MnFe2Ni3 in P2/m by PBEsol => minimum distance between any two atoms 2.424 Å
CsSc3Au2Te6 in C2/m by LDA => minimum distance between any two atoms 2.699 Å
CoNiAl2 in P21, no. 4 by PBEsol => minimum distance between any two atoms 2.368 Å
CsRbGa2S4 in C2, no. 5 by PBE => minimum distance between any two atoms 2.324 Å
HfZrMo2C4 in C2/m, no. 12 by PBEsol => minimum distance between any two atoms 2.181 Å
ZrTiSi4 in C2/m, no. 12 by r2SCAN => minimum distance between any two atoms 2.333 Å
ScInN2 in C2/m, no. 12 by PBE => minimum distance between any two atoms 2.252 Å
Al2B2N3P in Cm, no. 8 by PBEsol => minimum distance between any two atoms 1.479 Å
ZrTaN2 in C2/m, no. 12 by PBEsol => minimum distance between any two atoms 2.184 Å
α-NaVO3 in C2/c, no. 15 by PBE => minimum distance between any two atoms 1.647 Å
AuBiTe4 in P2/m, no. 10 by PBEsol => minimum distance between any two atoms 2.721 Å
AgAl3 in C2/m, no. 12 by PBE => minimum distance between any two atoms 2.813 Å
VCrH in Cm, no. 8 by PBE => minimum distance between any two atoms 1.761 Å
Na5Cl3Br2 in C2/m, no. 12 by PBEsol => minimum distance between any two atoms 2.776 Å
HfZrO4 in P21/c by LDA => minimum distance between any two atoms 2.060 Å
Li3Mg2 in C2/m, no. 12 by PBE => minimum distance between any two atoms 2.906 Å